DFT results

formula; symmetry; system; theory; remark; result
Ti₃Co₃Ge₂Si; P3; Pb substitutional on Ge (PbGe) (next to 6 Co and 3 Ti), 1 out of 6; DFT-LDA; -; density of electronic states g(E) within roughly 0.4 eV on either side of the Fermi level 0.739 states/eV per atom
MgPd₆Au; P4/mmm; Ag substitutional on Pd (AgPd) (next to 4 Au and 8 Pd), 1 out of 24; DFT-LDA; -; density of electronic states g(E) within roughly 0.4 eV on either side of the Fermi level 0.846 states/eV per atom
SrHfCd₄Sb₄; P2/m; -; LAK; -; density of electronic states g(E) within roughly 0.4 eV on either side of the Fermi level 0.309 states/eV per atom
TiNbO₄; Pc; -; r2SCAN meta-GGA; -; density of electronic states g(E) within roughly 0.4 eV on either side of the Fermi level 0.514 states/eV per atom
Ag₅Pb₂O₆; P3̄1m; Sn substitutional on Pb (SnPb), 1 out of 4; DFT-LDA; -; density of electronic states g(E) within roughly 0.4 eV on either side of the Fermi level 0.124 states/eV per atom
Pt3Pd2; C2/m; Ni substituting for Pd, 1 in 12; r2SCAN+rVV10; doubtful; "density of electronic states g(E) within roughly 0.4 eV on either side of the Fermi level 1.299 states/eV per atom; degree of spin polarisation around EF -13.62 %"
Hf₃Nb₂C₅; R3̄m; Sc substitutional on Hf (ScHf) (site 1 of 2), 16.7% Sc-doped; r2SCAN+D3(BJ)-ATM; -; density of electronic states g(E) within roughly 0.4 eV on either side of the Fermi level 0.242 states/eV per atom
ordered PtGe₀.₃₇₅Si₀.₆₂₅; Cm; -; r2SCAN meta-GGA; -; density of electronic states g(E) within roughly 0.4 eV on either side of the Fermi level 0.240 states/eV per atom
Hf₅TiN₆; P3̄m1; -; RPBE; -; "density of electronic states g(E) within roughly 0.4 eV on either side of the Fermi level 0.334 states/eV per atom; isotropic shear modulus μ (Hill approximation) 151.7 GPa; modulus of elasticity (Hill average) 377.6 GPa; stiffness matrix element C11 435.9 GPa; stiffness matrix element C12 133.8 GPa; stiffness matrix element C13 167.6 GPa"
ThPt₂; Fd3̄m; neutral vacancy on the Pt sublattice (VPt), 24-atom simulation cell; r2SCAN meta-GGA; -; density of electronic states g(E) within roughly 0.4 eV on either side of the Fermi level 0.752 states/eV per atom
GaAl₅As₂P₄; Cm; Te substitutional on P (TeP) (site 2 of 4), 1 out of 12; DFT-LDA; -; density of electronic states g(E) within roughly 0.4 eV on either side of the Fermi level 0.221 states/eV per atom
Cu₃Se₂; Cm; In substitutional on Cu (InCu) (7-fold site), 1 out of 18; optB88-vdW; -; density of electronic states g(E) within roughly 0.4 eV on either side of the Fermi level 0.499 states/eV per atom